Simulation summary

compound & system & method & remark & result \\
\hline
Si$_{0.5}$Ge$_{0.5}$(100)-(2×1) with the dangling bond of every dimer atom saturated by one Cl & surface Si atom (bonded to Si and 2 Ge, and to O of the adsorbate; 2.7 Å below the adsorbate-free surface's top heavy atom) beside intact adsorbed O2, surface coverage 0.82 nm⁻² & r2SCAN+rVV10 & one random arrangement of the alloy; at best metastable, as a reacted form is lower; a bond of the surface opens & bonded Si–Si distance 2.38 angstrom; shortest Si–Ge bond 2.39 angstrom; longest Si–Ge bond 2.42 angstrom; surface–adsorbate Si–O bond length 1.76 angstrom \\
Si(111) surface with each topmost Si atom capped by one OH & surface Si atom (bonded to 3 Si, and to C of the adsorbate; 1.6 Å below the adsorbate-free surface's top heavy atom) beside reacted InMe3 (split into C2H7InO (with OH from the slab, with no bond to the surface) and CH3 (on Si)), surface coverage 0.87 nm⁻² & r2SCAN+rVV10 & an idealized termination; other products may be lower & bonded Si–Si distance 2.35 angstrom; surface–adsorbate Si–C bond length 1.90 angstrom \\